Calculated properties

At the r²SCAN level, a hydrogen-on-oxygen substitution in rhombohedral yttrium oxyfluoride [R-3m, rhombohedral] (remark: this charge state isn't settled) shows a dNN(H–Y) at q = -2 of 2.22 Å, a hydrogen displacement from the lattice site in the -2 charge state of 1.78 Å, a dNN(H–Y) at q = -3 of 2.20 Å and a hydrogen displacement from the lattice site in the -3 charge state of 1.79 Å.